Sc2Mn3Al intermetallic (No. 166), neutral V_Al, simulation box of 24 atoms / MVS / density of electronic states g(E) within roughly 0.4 eV on either side of the Fermi level 0.948 states/eV per atom
B2 ruthenium monosilicide, Re_Si, substitution level 1/16 / DFT-LDA / density of electronic states g(E) within roughly 0.4 eV on either side of the Fermi level 0.316 states/eV per atom / spin polarization near the Fermi level 12.07 % / net spin magnetic moment per cell 2.046 μ_B / maximum site-projected spin moment 1.370 μ_B
Ti4AgCu3Al4 intermetallic (No. 38), neutral V_Cu (site 2 of 2), simulation box of 36 atoms / MGGAC / density of electronic states g(E) within roughly 0.4 eV on either side of the Fermi level 0.544 states/eV per atom / spin polarization near the Fermi level -4.24 % / net spin magnetic moment per cell 16.09 μ_B / maximum site-projected spin moment 1.092 μ_B
Nb2Mo6CN7 (No. 156), P_N (site 6 of 7), 3.57% P-doped / HSE06 hybrid DFT (remark: doubtful: the cells may differ in a second way, such as a distortion that only some of them made, so their differences needn't come from the stated change) / density of electronic states g(E) within roughly 0.4 eV on either side of the Fermi level 0.238 states/eV per atom